First-principles data

crystal & symmetry & case & method & remark & result \\
\hline
Np3Se4 & I-43d & - & rVV10 & - & average DOS within approximately ±0.4 eV of the Fermi level 1.666 states/eV per atom; spin polarization ratio near the Fermi energy 96.88 %; largest local spin magnetic moment μ_spin 3.891 Bohr magnetons \\
ordered AlAs0.6Sb0.4 & Cm & Bi atom occupying a Sb lattice site (site 1 of 2), site fraction 1/6 & HSE06 & doubtful: it includes the strain energy of another functional's geometry & energy of substitution 0.6 eV \\
Ti2Pt6Cu3Ag & Cm & - & EAM (force field) & doubtful: it relaxed to a cell whose proportions differ from the given one's by over 8% & bulk modulus K 208 GPa \\
ZrRuSi & Cc & neutral Zr monovacancy (9-fold site), 36-atom host supercell, chemical potentials taken from the elemental phases & r²SCAN & - & energy of formation 4.0 eV \\
Sn7Ge4Si & P3m1 & neutral Ge monovacancy (site 2 of 4), 36-site supercell & LDA & - & average DOS within approximately ±0.4 eV of the Fermi level 0.222 states/eV per atom \\
Sr2Pt4PdGa3 & P-4m2 & neutral Sr monovacancy, 30-atom host supercell, chemical potentials taken from the elemental phases & PET-OMat-S (machine-learned potential) & - & energy of formation 3.4 eV \\
MnSnSe4 & P2/m & atomically thin sheet, thickness of 2 layers & TASK & - & largest local spin magnetic moment μ_spin 3.738 Bohr magnetons \\
Ba3ZnN2O & P4/mmm & (110) slab, thickness t = 11.5 Å & PBEsol & - & VBM depth below vacuum 2.4 eV \\